[hybrid DFT (HSE06)] YAgCr2O8 (space group I-4): computed Eg (direct) = 2.67 eV, computed Eg^SOC = 2.39 eV
[r2SCAN+U shifted to the HSE06 gap] B₁₂Na₂Ni₂O₂₁ (space group #15): long-wavelength index of refraction = 1.60, clamped-ion dielectric permittivity ε(∞) = 2.57, refractive index at a wavelength of 589 nm = 1.61, birefringence Δn at long wavelengths = 0.053, birefringence at 589 nm = 0.054, Abbe number = 75
[DFT (r2SCAN)] Sr2Pt3CuGe4 (space group P-4m2): nearest-neighbour bond length d(Cu–Ge) = 2.53 angstrom, nearest-neighbour bond length d(Pt–Ge) = 2.53 angstrom, nearest-neighbour bond length d(Sr–Pt) = 3.33 angstrom
[r2SCAN+U] CoF₅Tl (space group #15): electron effective mass m* = 0.58 mₑ
[DFT (r2SCAN)] Zr4NbC5 (space group I4/mmm) (remark: metallic, and in good metals electrons carry most of the heat): electron thermal conductivity ke at 300 K (WF law) = 27 W/m·K, B/G = 1.32, longitudinal acoustic velocity = 8.51 km/s, transverse acoustic velocity = 5.22 km/s, average elastic wave velocity vm = 5.76 km/s, θ_Debye = 736 K, minimum phonon thermal conductivity = 1.9 W/m·K
[r2SCAN+rVV10] AsCl₆KPb (space group #149): Vzz at the K nucleus = -0.054 ×10²¹ V/m², (Vxx − Vyy)/Vzz at the K site = 0.00, magnitude of the K quadrupole coupling constant = 0.079 MHz, highest ν_NQR(K) = 0.040 MHz, Vzz at the Pb nucleus = 7.67 ×10²¹ V/m², (Vxx − Vyy)/Vzz at the Pb site = 0.00
[DFT (r2SCAN)] CrMnTa₄ (space group #123): on-site magnetic moment m_Cr = 0.38 μB
[hybrid DFT (HSE06)] Al₂PSb (space group #115): computed Eg (direct) = 1.23 eV, computed Eg^SOC = 1.05 eV, computed Eg^dir (with SOC) = 1.05 eV